We ran transition-state theory with Eckart tunneling on PW6B95-D3(BJ)//ωB97X-D3(BJ) on the gas-phase protolysis Hf(N(CH3)2)4 + H2O2 → Hf(N(CH3)2)3(OOH) + HN(CH3)2 (remark: the same calculation in ωB97M-V missed its lab check on rates; part of the path wasn't followed, so the barrier may be higher; overstated, as the saddle lies below the reactants) and found that its log10 k at 100 °C (high-pressure limit, k in cm³ molecule⁻¹ s⁻¹) is -9.5, its log10 k at 200 °C (high-pressure limit, k in cm³ molecule⁻¹ s⁻¹) is -10.2, its log10 k at 300 °C (high-pressure limit, k in cm³ molecule⁻¹ s⁻¹) is -10.9 and its log10 k at 400 °C (high-pressure limit, k in cm³ molecule⁻¹ s⁻¹) is -11.4.
When the band of the twist of NH2 bonded to Al and Hf (mixed with the bend of NH bonded to three Al; one mode per cell) at the reacting site after the step N-H* + N-Hf(NH2)3* → (N)2Hf(NH2)2* + NH3 (earlier: HfCl4 binds at N-H and loses Cl as HCl, then NH3 replaces the grafted group's Cl with NH2, releasing HCl (three times)) on AlN(10-10) fully covered with Al–NH2 and N–H groups (one adsorbate per top-layer Al or N) (0.9 nm² surface cell) is calculated with DFT-PBEsol (remark: the product may have lower forms), the ω_harm is 982 cm⁻¹.
When SiH3 on iPr-amd-precovered Co/Si-terminated CoSi(100) (1.3 iPr-amd/nm²) (1.56 nm² cell, iPr-amd: N,N'-diisopropylacetamidinate) is calculated with rev-vdW-DF2, the d(Si_ads–Co_surf), shortest is 2.28 Å, the shortest Si(adsorbate)–Si(surface) bond length is 2.76 Å, the d(H_ads–Co_surf), shortest is 1.58 Å and the longest Si-H bond length in the adsorbate is 1.75 Å.
When Ti(N(CH3)2)2(HCl)N adsorbed at the N/Ti-terminated (100) facet of TiN is calculated with rev-vdW-DF2 (remark: some starts fell apart, so it may be short-lived), the d(N_ads–Ti_surf), shortest is 1.91 Å and the longest C-N bond length in the adsorbate is 1.47 Å.
When the recoil ejection of F from the surface of F-modified Al(100) (12.6 F nm⁻² added to the bare surface) (single trajectory, topmost F bonded to 2 Al atoms of the slab and given 9.717 eV of kinetic energy along the outward normal, 1.27 nm² supercell, T = 0 K) is calculated with r2SCAN molecular dynamics (remark: the fragment may still share charge with the slab where its flight was stopped), the magnetization integrated over the atomic spheres of the F at 5.56 fs is 0.00 Bohr magnetons, the magnetization integrated over the atomic spheres of the F at 11.84 fs is 0.00 Bohr magnetons, the magnetization integrated over the atomic spheres of the F at 17.94 fs is 0.00 Bohr magnetons, the magnetization integrated over the atomic spheres of the F at 26.51 fs is 0.00 Bohr magnetons, the magnetization integrated over the atomic spheres of the F at 36.59 fs is 0.24 Bohr magnetons and the magnetization integrated over the atomic spheres of the F at 46.11 fs is 0.31 Bohr magnetons.
We ran RPBE ΔSCF on r2SCAN+rVV10 geometries on a Cl atom (bonded to W) of intact adsorbed WCl5 on bare Rh(111) (coverage 1.01 per nm²) (remark: not checked against measurements; includes a rearrangement of the slab; may be in another magnetic state; at best metastable, as a reacted form is lower; a charge-transfer final state, so the main line may lie higher) and found that its ΔBE(Cl 2p3/2) vs. Cl bonded to H in HCl(g) (adsorbate-free surface work function Φ added) is -4.72 eV.
When a C atom (in C12H15HfO; bonded to 3 C and Hf; one of 2 alike) of the adsorbed product of the step O-Hf(MeCp)2(OMe)* + H2O → O-Hf(MeCp)2(OH)* + MeOH (earlier: Hf(MeCp)2Me(OMe) binds at O-H and loses Me as CH4) on OH-terminated m-HfO2(-111) (terminal OH: 2.3 nm⁻², bridging OH: 2.3 nm⁻²) (0.76 nm⁻² coverage) is calculated with HSE06 ΔSCF on r2SCAN+rVV10 geometries (remark: not checked against measurements; the product may have lower forms), the core-level C 1s binding-energy shift (relative to C bonded to 3 C and Hf in gaseous Hf(MeCp)2Me(OMe)) is -0.10 eV.
When one Nb atom on free-standing monolayer 1H-MoSe2 with one Se vacancy in the upper face is calculated with RPBE on r2SCAN+rVV10 geometries (remark: the same calculation in r2SCAN+rVV10 missed its lab check), the binding energy at the most stable site, relative to the free atom (positive = bound) is 4.89 eV and the energy of the lowest-energy site referenced to the adatom on the pristine sheet is -3.19 eV.
We ran binary-encounter-Bethe (BEB) theory on G0W0 levels//ωB97X-D3(BJ) on gaseous GaCl2(AsH3) (name: (arsine)dichlorogallium) (remark: not checked against measurements) and found that its electron-impact TICS at 70 eV is 15.5 Å², its electron-impact TICS at 100 eV is 14.6 Å², its electron-impact TICS at 200 eV is 11.3 Å², its electron-impact TICS at 500 eV is 6.67 Å² and its electron-impact TICS at 1000 eV is 4.09 Å².
We ran r2SCAN+rVV10 on the reaction Zn* + 2 F* + 2 CH3CN(g) → Zn vacancy + ZnF2(CH3CN)2(g) at a top Zn atom (originally bonded to 5 F) on (110) ZnF2 (1.65 nm² supercell) (remark: not checked against measurements) and found that its overall ΔE per removed atom is 2.76 eV.
When the etch step (*Ge)SiBr3 + Br(g) → *Ge• + SiBr4(g) (Br• breaking the last Si-Ge back bond, from the Si side) on Ge(111) capped by a monolayer of H, one on each topmost Ge (1.25 nm² supercell) is calculated with HSE06-D3(BJ)//r2SCAN+rVV10 (remark: not checked against measurements; without the halogen atom's spin-orbit coupling), the reaction energy ΔE = E(separated products) − E(separated reactants), best site found is -0.65 eV.
When an O atom (bonded to 4 Zn; 3.46 Å from the defect) at an O vacancy holding one H (charge +1; as H on metal; the missing O was bonded to 4 Zn; nearest metals Zn at 1.9 Å, Zn at 2.0 Å, Zn at 2.1 Å, Zn at 2.7 Å and Zn at 3.4 Å) in amorphous In-Zn oxide (In:Zn = 1:3) is calculated with DFT-r2SCAN (remark: not checked against measurements; a learned potential made the glass; without the cell's charged background, about 0.2 eV higher per unit of positive charge; with the core hole its sign may differ), the O 1s binding energy shift without final-state effects, relative to the O average in the defect-free film is 0.39 eV and the initial-state O 1s core-level binding energy shift relative to the same atom in the defect-free structure is 0.27 eV.
We ran rev-vdW-DF2 on CH3NCCH2 adsorbed on η2-CuAl(001) terminated by Al and Cu (axes b < c < a) (remark: this method missed its lab check on binding energies) and found that its harmonic-oscillator adsorption free energy at 10 Pa, 200 °C is -1.30 eV, its harmonic-oscillator adsorption free energy at 10 Pa, 300 °C is -1.00 eV and its harmonic-oscillator adsorption free energy at 10 Pa, 400 °C is -0.70 eV.
We ran DFT-PBEsol on the band of the bend of OH bonded to three La (the 4th highest in wavenumber of 4 such; one mode per cell) at the reacting site after the step O-H* + O-HfCl3* → (O)2HfCl2* + HCl (earlier: HfCl4 binds at O-H and loses Cl as HCl) on hydroxylated (0001) surface of hexagonal La2O3 with 10.0 OH groups per square nanometer (1.2 nm² surface cell) (remark: not checked against measurements; one of several forms of this termination; the product may have lower forms; less sure, as it couples to atoms that were held) and found that its IR band intensity per simulation cell (electric field along the surface normal) is 3.2 km/mol.
We ran HSE06 on r2SCAN geometries on a Zn atom (with a share of the trapped electrons; neighbours O at 1.94, 2.08 and 2.15 Å; nearest metal Zn at 2.46 Å; 4.96 Å from the defect) at interstitial H (charge -1; as a hydroxyl; nearest metals Zn at 2.4 Å, Zn at 2.4 Å, Zn at 2.7 Å, Zn at 2.9 Å and Ga at 3.3 Å) in amorphous gallium zinc oxide with an atomic Ga:Zn ratio of 1:2 (remark: such values missed their lab check; a learned potential made the glass; metals trap two of the electrons, and in HSE06 such forms are almost never as stable as charge +1; includes a lasting rearrangement of the glass) and found that its ⁶⁷Zn quadrupole coupling constant (C_Q) is -25.0 MHz and its quadrupolar asymmetry parameter η_Q is 0.70.
We ran DD-PBE0 on HSE06 geometries on a defect pair of substitutional C on the N site and substitutional B on the Si site in Si2N2O [No. 36] (charge -1, spin 1/2, about C1 symmetry, nucleus: Si with 1 O at 1.63 Å, 2 N at 1.72 to 1.75 Å and 1 C at 1.81 Å, 1.81 Å from the atom with the most spin) (remark: the isotropic part lacks core polarization) and found that its isotropic part of the ²⁹Si hyperfine tensor is 43.9 MHz and its A_dip(²⁹Si) (A∥ = A_iso + 2A_dip) is -1.85 MHz.
When an O atom (bonded to 2 In and 1 Zn; to 2 In and 2 Zn without the defect; 2.88 Å from the defect) at an O vacancy with one H 2.9 Å away (charge -1; as H on metal; the missing O was bonded to 1 In and 3 Zn; the metals nearest to the vacant site are Zn at 1.5 Å, Zn at 1.6 Å, Zn at 1.9 Å, In at 2.7 Å and In at 2.9 Å) in amorphous indium zinc oxide with an atomic In:Zn ratio of 1:2 is calculated with HSE06 on r2SCAN geometries (remark: such values missed their lab check; a learned potential made the glass; metals trap two of the electrons, and in HSE06 such forms are almost never as stable as charge +1), the ¹⁷O quadrupole coupling C_Q (eQV_zz/h) is 4.08 MHz.
When an N vacancy with added H near the interface of Si2N2O on Si(001) (0.2 Å into the Si from interface 1) is calculated with TASK (remark: one site in one model; one charge is only metastable; the passivant doesn't stay bonded at the defect; includes a wider rearrangement of the stack; its depth differs with its charge; the same calculation in HSE06 missed its lab check), the defect level (+2/+1) above E_V of silicon is -0.45 eV.
When the band of the bend of CH bonded to two C and W (the 5th highest in wavenumber of 7 such; one mode per cell) at the reacting site after the step aniline → NHPh* + H* (aniline dissociates at a bond to H) on bare W(110) (1.1 nm² cell) is calculated with DFT-PBEsol (remark: not checked against measurements; the product may have lower forms), the IR band intensity per simulation cell (electric field along the surface normal) is 4.9 km/mol.
We ran DFT-r2SCAN on one impact of a neutral 50 eV Ar atom on clean (100) surface of silicon with buckled dimers in a p(2×2) arrangement (perpendicular impact, aimed 1.79 Å laterally from a surface Si atom at the very top and 0.84 Å from a deeper Si atom 1.4 Å beneath the top, 0 K slab) (remark: not checked against measurements; not converged with the k-mesh; one trajectory, not a mean) and found that its post-impact energy of the relaxed slab and all species leaving it, kinetic energy excluded, with respect to the original slab and the isolated projectile is 11.71 eV.
We ran DFT-r2SCAN on the recoil ejection of O from the surface of initially bare cubic TaN(100), then modified (N replaced by O: 1.3 per nm²) (O recoil perpendicular to and away from the surface, outermost site, 1 O–Ta surface bond, cell area 0.77 nm², 0 K) (remark: not checked against measurements) and found that its energy to remove a neutral O atom to infinity without relaxation is 8.78 eV.
We ran r2SCAN ΔSCF on r2SCAN+rVV10 geometries on a C atom (bonded to 3 H and N; one of 2 alike) of intact adsorbed HNMe2 on bare Co(0001) (coverage 1.19 per nm²) (remark: its lab check passed, but had no case like this) and found that its C 1s binding energy (referenced to the Fermi level, calibrated to one measured line) is 285.67 eV.
When an O atom (bonded to 1 Ga and 3 Zn at 1.82 to 2.38 Å) in amorphous gallium zinc oxide with an atomic Ga:Zn ratio of 1:5 (sample 7, generated by quenching, no defect introduced) is calculated with HSE06 on r2SCAN geometries (remark: such values missed their lab check; a learned potential made the glass), the ¹⁷O quadrupole coupling C_Q (eQV_zz/h) is 3.91 MHz.
We ran HSE06 ΔSCF on r2SCAN+rVV10 geometries on a surface Zn atom (bonded to 3 S, and to O of the adsorbate; 0.3 Å below the adsorbate-free surface's top heavy atom) beside intact adsorbed MeOH on bare zinc-blende ZnS(110) (0.82 nm⁻² coverage) (remark: its lab check passed, but had no case like this; its calibration, in a metal, may not carry over) and found that its Zn 2p3/2 BE (vs. E_vac of the adsorbate-free surface, one-point calibration to experiment) is 1027.19 eV.
When cubic SrTiO3 (Pm-3m) doped with Cl on 2.08% of the O sites (1.0×10²¹ cm⁻³) (neutral dopants in a periodic supercell, undoped r2SCAN lattice parameters, without SOC) is calculated with HSE06 on r2SCAN geometries (remark: not checked against measurements; forms that distort the whole host were lower), the M_rms·V_cell for dopant scattering of electrons (q = 0.80 Å⁻¹, states 0.09 eV from E_c) is 13 eV Å³.
We ran DFT-r2SCAN on Rh diffusion by exchange with a vacancy in TiAl3 intermetallic [No. 139] (initial configuration Rh on Al site plus V(Al), ground-state pair has Rh shifted to the Ti site) and found that its Bader charge of Rh in the lowest-energy configuration is -2.42 e, its μ(Rh) in the lowest-energy state is 0 Bohr magnetons, its relaxation volume in the lowest-energy state is -6.4 Å³, its minimum Rh-Al distance in the ground state is 2.54 Å and its minimum Rh-Ti distance in the ground state is 2.75 Å.
When a Ga atom (bonded to 5 O at 1.85 to 2.03 Å) in amorphous gallium zinc oxide with an atomic Ga:Zn ratio of 2:1 (sample 7, generated by quenching, no defect introduced) is calculated with DFT-r2SCAN (remark: such values missed their lab check; a learned potential made the glass), the ⁷¹Ga NMR quadrupolar coupling parameter C_Q is 15.6 MHz and the quadrupolar asymmetry parameter η_Q is 0.36.
When wurtzite-structure ZnO with 4.17% cation-site occupancy by cerium and 4.17% charge-compensating metal-site vacancies (stress-free, single Zn44Ce2O48 special quasirandom structure, lowest-barrier path found without constraints for polarization reversal in 48 formula units) is calculated with r2SCAN+rVV10, the volume per cation at the transition state is 23.98 Å³, the lattice parameter ratio c/a of the transition-state structure is 1.634 and the calculated electronic band gap (at the transition state) is 1.3 eV.
We ran LC-ωPBE-D3(BJ)/SMD//B3LYP-D4 with no outer waters on the aqueous conversion of [V(NH2OH)(H2O)5]³⁺ (octahedral, triplet, ligand bound by 1 O on N, protonated at amine N) to [V(NH2OH)(H2O)6]³⁺ (capped trigonal prismatic, triplet, ligand bound by 1 O on N, protonated at amine N) (balanced by liquid water; ligand, in any protonation state: hydroxylamine) (remark: not checked against measurements) and found that its standard Gibbs free energy change at 25 °C is 45.8 kJ/mol.
We ran harmonic transition-state theory on r2SCAN+rVV10//rev-vdW-DF2 on Al(CH3)2Cl* + CuCl* -> Al(CH3)2Cl2* + Cu* on Al/Cu-terminated θ CuAl2 (101) (remark: the same calculation in rev-vdW-DF2 missed its lab check on barriers; the surface itself rearranges; the path's real top is probably higher; only an estimate, as no saddle converged) and found that its log10 of the forward rate constant in s⁻¹ at 200 °C, per site at unit coverages is 6.3, its log10 of the forward rate constant in s⁻¹ at 300 °C, per site at unit coverages is 7.3, its log10 of the forward rate constant in s⁻¹ at 400 °C, per site at unit coverages is 8.0 and its log10 of the reverse rate constant in s⁻¹ at 300 °C, per site at unit coverages is 10.4.
When the reaction SiH3CH3* → SiH2CH3* + H* on Si-terminated MnP-type RhSi(011) (axes b < a < c) precovered with 20.2 Rh per nm² (1.58 nm² cell) is calculated with r2SCAN+rVV10//rev-vdW-DF2 (remark: the same calculation in rev-vdW-DF2 missed its lab check on clean surfaces' barriers; the saddle has no imaginary mode on a rigid slab; the saddle is mainly another motion than the bond's breaking; further bonds break past the saddle; it binds differently on the clean surface), the ΔΔE_TS (covered − clean, each vs. gas phase) is -0.96 eV.
We ran DD-PBE0 on HSE06 geometries on a defect pair of substitutional Mg on the Ga site and substitutional Fe on the Ga site in monoclinic Ga2O3 (charge +1, spin 3/2, on the Ga site with 6 O at a mean 2.00 Å and the Ga site with 6 O at a mean 2.00 Å, about C1 symmetry, nucleus: O with 1 Fe at 1.91 Å, 2 Ga at 1.91 to 2.07 Å and 1 Mg at 2.20 Å, 1.91 Å from the atom with the most spin) (remark: the ground state is unsure) and found that its isotropic ¹⁷O hyperfine constant A_iso is -3.49 MHz, its A_dip(¹⁷O) (A∥ = A_iso + 2A_dip) is 4.31 MHz, its C_Q(¹⁷O) is -6.32 MHz and its net spin within the atom's Voronoi cell is -0.023 electrons.